one Mo atom on free-standing monolayer 1H-MoS2 with two neighbouring S vacancies in the upper face by HSE06+rVV10 on r2SCAN+rVV10 geometries (remark: not checked against measurements; from below, a trap on the path costs more to leave) → crossing barrier from the upper face to the lower face, with the landed adatom as initial state 2.60 eV, bottom-to-top penetration barrier (E_b) from the as-landed adsorbed state 0.45 eV
amorphous oxide of In and Ga in the atomic ratio 3:1, In atom (bonded to 6 O at 2.11 to 2.43 Å), no defects, quench #3 by LAK on r2SCAN geometries (remark: such values missed their lab check, which had only other elements; a learned potential made the glass) → C_Q(¹¹⁵In) 221 MHz
TiI₄ adsorbate on a substrate-free MoS₂ monolayer, molecular adsorption, coverage 0.72 nm⁻² by HSE06-D3//r2SCAN+rVV10 (remark: not checked against measurements) → binding energy to the surface (negative if bound) -1.09 eV
gaseous Y(NH2)2⁺, singlet, cation of: diamidoyttrium by ωB97X-D3(BJ) → Hirshfeld charge of the yttrium atom 1.31 e, net charge of each amido ligand from Hirshfeld population analysis -0.16 e
CH₃N(CH₃)CH₂CN(CH₃)CH₃* + O* → CH₃N(CH₂)CH₂CN(CH₃)CH₃* + OH* step on the (111) surface of Ni by RPBE//rev-vdW-DF2 (remark: close to its periodic image, so may depend on the cell's size) → activation energy relative to the separately adsorbed reactants 1.61 eV
the reaction CH3N(CH3)CH2C(CH3)O* + O* → CH3N(CH3)CH2C(CH2)O* + OH* on Cu(111) by optB88-vdW//rev-vdW-DF2 (remark: the same calculation in rev-vdW-DF2 missed its lab check; a lower minimum lies just before the saddle) → activation energy relative to the separately adsorbed reactants 0.18 eV
monoclinic hafnium oxide, interstitial ruthenium atom (Ruᵢ), total spin moment of 1 μB in the +1 charge state and 0 μB in the 0 charge state by HISS (remark: such barriers missed their lab check, and real ones can be far lower) → electron capture barrier E_b (classical, CCD, initial charge state q = +1) 0.21 eV, Marcus barrier for electron capture in charge state +1 0.21 eV
tetragonal pentatungsten trisilicide (W₅Si₃) (I4/mcm, tetragonal), tungsten-on-silicon antisite defect (W_Si), site with 4 equivalent positions in the cell and 422 symmetry by PBEsol + dilute-defect thermodynamics (remark: not checked against measurements) → apparent defect formation energy at 300 °C, stoichiometric composition 1.55 eV, effective formation energy at 300 °C with 0.2 at.% excess Si 3.06 eV, effective formation energy at 300 °C with 0.2 at.% excess W 0.97 eV
rhombohedral ordered PbZr₀.₅Ti₀.₅O₃ (R3m, rhombohedral), oxygen-site nitrogen (N_O), Wyckoff 9b, neighbors Zr ×1, Ti ×1, Pb ×1, avg. distance 2.19 Å by r2SCAN → unpaired-spin count for q = +5 0.0, unpaired-spin count for q = +4 1, unpaired-spin count for q = -1 0.0, m_loc(N), q = +4, PAW-sphere projection 0.35 μB
wurtzite Al₀.₇₅Sc₀.₂₅N with 16.7% Ga on the cation sublattice, film orientation (0001), -1% biaxial strain, single quasi-random Al₂₈Sc₁₂Ga₈N₄₈ supercell, mono-domain by r2SCAN (remark: the same calculation in r2SCAN+rVV10 missed its lab check) → out-of-plane d33,f of a substrate-clamped film 5.82 pm/V
interstitial-type O defect near the boundary of non-crystalline Al₂O₃ on non-crystalline InGaZnO₄, on the a-InGaZnO₄ side, 1.5 Å from interface 1, bonds: 1 O at charge +2, 1 Al and 1 Ga at charge -2 by HISS (remark: one site in one model; includes a wider rearrangement of the stack; the defect moves or rebonds away from this site; not converged with the cell's size; its depth differs with its charge; the same calculation in HSE06 missed its lab check) → Hubbard U of the defect level, U_eff, with q = -1 as the middle charge state -2.89 eV
gaseous SiHCl, name: chlorosilylene by binary-encounter-Bethe (BEB) theory on Hartree-Fock orbitals with an ωB97M-V threshold (remark: not checked against measurements) → total electron-impact ionization cross section at 10 eV 0.123 Å², total electron-impact ionization cross section at 12 eV 0.582 Å², total electron-impact ionization cross section at 15 eV 1.57 Å², total electron-impact ionization cross section at 20 eV 3.40 Å², total electron-impact ionization cross section at 30 eV 5.65 Å², total electron-impact ionization cross section at 50 eV 7.10 Å²
gas-phase dissociation ZrCl3(NEtMe) → ZrCl3 + NEtMe by ωB97M-V//ωB97X-D3(BJ) (remark: not checked against measurements) → BDE at 0 K 3.83 eV
self-trapped holes (a peroxide at charge +2) in amorphous In-Ga-Zn oxide (In:Ga:Zn = 2:1:2), on atoms within a few Å of an O site at the top of the valence band, originally bonded to Zn at 1.85 Å, Zn at 1.90 Å, In at 2.11 Å by HSE06 (relaxed in HSE06) (remark: a learned potential made the glass; not checked against measurements, and a related check on crystals missed; one site in one model; the glass itself moved as HSE06 relaxed it) → defect correlation energy U_eff -1.21 eV
SiMe3Cl adsorbed on bare TiN(100), coverage 0.86 per nm², intact by r2SCAN+rVV10 (remark: at best metastable, as a reacted form is lower in r2SCAN+rVV10) → closest bonding distance of adsorbate Cl to surface Ti 2.80 Å, largest change in d(Si–Cl) from the free to the adsorbed molecule 0.026 Å
a-In–Ga–Zn–O with cation ratio In:Ga:Zn = 4:1:1, In atom (bonded to 6 O; 2.42 Å from the defect) at an O vacancy holding one H (charge -1; as H on metal; the missing O was bonded to 1 In and 2 Ga; nearest metals Zn at 1.7 Å, In at 1.8 Å, In at 2.3 Å, In at 2.4 Å and Ga at 3.5 Å) by r2SCAN (remark: not checked against measurements; a learned potential made the glass; metals trap two of the electrons, and in HSE06 such forms are almost never as stable as charge +1; without the cell's charged background, about 0.2 eV higher per unit of positive charge; with the core hole its sign may differ) → In 1s binding energy shift without final-state effects, relative to the In average in the defect-free film 0.63 eV, initial-state ΔBE(In 1s) vs. the same atom without the defect 0.04 eV
an isolated pair of neutral Tc and Lu atoms, lowest electronic state found, head-on collision, by centre-of-mass energy by scalar-relativistic MP2 (remark: not checked against measurements) → minimum approach distance at an energy of 100 eV 1.129 Å, minimum approach distance at an energy of 300 eV 0.923 Å, minimum approach distance at an energy of 1000 eV 0.701 Å, minimum approach distance at an energy of 3000 eV 0.519 Å
P_S point defect in unsupported puckered 2D SnS by dielectric-dependent range-separated hybrid r2SCAN (remark: such values missed their lab check) → transition level ε(+/0) measured from the VBM 1.08 eV, transition level ε(+/0) measured down from the CBM 2.00 eV, defect level ε(+1/0) with respect to the vacuum level -4.59 eV, transition level ε(0/-) measured from the VBM 1.15 eV, transition level ε(0/-) measured down from the CBM 1.94 eV, defect level ε(0/-1) with respect to the vacuum level -4.52 eV
a single Cu adatom at an A step (with a square microfacet) of Pt(111) by r2SCAN+rVV10 (remark: the slab's magnetism may be an artefact) → relative energy of the lower-edge step site (terrace = 0) -0.839 eV
an isolated pair of neutral Na and Xe atoms, lowest electronic state found, classical scattering by the repulsive part of the potential, by centre-of-mass energy by scalar-relativistic PBE0 (remark: not checked against measurements; the basis may hold a barely bound electron too tightly) → momentum-transport cross section for collisions at 3000 eV 0.525 Å²
Mo at the coincidence interface between Ru(0001) and β-Si₃N₄(0001), one solute per 1.58 nm² of interface, lattice-matched at 25:3 surface cells with a 30° twist, mismatch strain of 2.6% and 2.6% taken up by Si₃N₄ by PBEsol (remark: not checked against measurements; an idealized interface, with no sites tried inside the Si3N4) → solute binding energy at the most stable site relative to a substitutional site in bulk Ru, negative if bound -0.51 eV
monoclinic (P21/c) ZrO2 with Sr on 9.38% of the cation sites and compensating vacancies on 4.69% of the O sites, stress-free, one quasi-random Zr29Sr3O61 cell by r2SCAN+rVV10 → Z*(Sr), mean 2.59 e, Z*(Zr), mean 5.22 e, Z*(O), mean -2.61 e
zinc-blende indium arsenide, interstitial lithium atom (Liᵢ), defects of charge +1, ignoring scattering from mobile carriers by PBEsol (partly with r2SCAN force constants) + T-matrix and Boltzmann transport (remark: the same calculation in r2SCAN missed its lab check on dopants that give free carriers; the defect's scattering is probably a little low; the host's gap nearly or wholly closes in this functional) → phonon thermal conductivity at room temperature and a defect density of 1 × 10¹⁷ cm⁻³ 20.8 W/m-K, κ_ph (T = 300 K, n_def = 1 × 10¹⁸ cm⁻³) 20.7 W/m-K, k_L (300 K, defect conc. 1e19 cm⁻³) 20.2 W/m-K, κ_latt(300 K) at a defect concentration of 1×10²⁰ cm⁻³ 16.8 W/m-K, phonon thermal conductivity at room temperature and a defect density of 1 × 10²¹ cm⁻³ 10.3 W/m-K
gaseous Zr(CH2Ph)Cl2, name: (benzyl)dichlorozirconium by ωB97M-V//ωB97X-D3(BJ) (remark: not checked against measurements) → adiabatic EA with rearrangement of the anion 1.82 eV
hydroxylated α-Al₂O₃ (0001) facet with bridge-bonded OH at a surface concentration of 15.3/nm², B atom (bonded to 3 Cl, and to O of the surface) of intact adsorbed BCl3, adsorbed at an areal density of 0.73/nm² by PBEsol ΔSCF on r2SCAN+rVV10 geometries (remark: its lab check passed, but had no case like this; a bond of the surface opens) → B 1s XPS peak position on a binding-energy scale zeroed at the adsorbate-free surface's vacuum level and calibrated with one measured line 197.43 eV
gaseous SnMe2(OH)2, name: dihydroxodimethyltin by ωB97X-D3(BJ) → Hirshfeld charge of the tin atom 0.66 e, charge per CH3 ligand (Hirshfeld) -0.07 e, Hirshfeld group charge of each hydroxido ligand -0.26 e
gas-phase reaction ZnEt2 + H2S → ZnEt(SH) + C2H6 by ωB97M(2)//PBE0-D3(BJ) (remark: not checked against measurements; the barrier from the reactants' complex may be much higher) → single-step enthalpy barrier at 298 K from separated reactants 74.8 kJ/mol
α-cristobalite SiO2(101) with 4.9 single silanols per nm², band of the C-H stretch of CH bonded to two C and Hf (5 modes per cell) at the reacting site after the step O-H* + HfCp(NMe2)3 → O-Hf(C5H5)(NMe2)2* + HNMe2, 1.6 nm² cell by PBEsol (remark: not checked against measurements; the product may have lower forms; rough, from few k-points) → per-cell infrared absorption intensity summed over x and y in the surface plane 21 km/mol
adsorbed HCl on tetragonal MoSi₂(112) (Si termination, Si precoverage 4.8 nm⁻²), slab area 1.24 × 10⁻¹⁴ cm² per cell by RPBE//rev-vdW-DF2 (remark: the same calculation in rev-vdW-DF2 missed its lab check on clean surfaces) → ΔE_ads (negative for stable adsorption) 0.08 eV, adsorption energy relative to that on the clean surface (positive = destabilized) 0.07 eV
wurtzite GaN (P63mc), As on N's site next to interstitial H, charge +1, Cs symmetry, local vibrational mode: the 3rd highest of 4, a bend or wag of H across its bond to N by PBEsol at r2SCAN's lattice → harmonic frequency calculated in the 72-atom host supercell with one k-point 785 1/cm
the gas-phase dissociative electron attachment e⁻ + CF3CHFCF3 → i-C3F7 + H⁻, parent molecule: 1,1,1,2,3,3,3-heptafluoropropane by ωB97M-V//ωB97X-D3(BJ) (remark: not checked against measurements) → minimum energy thermochemically required for the reaction at 0 K 3.56 eV
cubic scandium trialuminide (Al₃Sc) (Pm3̄m, cubic), freestanding 1.02-nm-thick (100)-oriented thin film, 5 atomic layers thick, Al-terminated top and bottom, top side covered with 6 ordered F adatoms per nm² by r2SCAN → adsorbate height h_F measured from the film's topmost atom 1.27 Å, d_min(F_ads–Al) 1.89 Å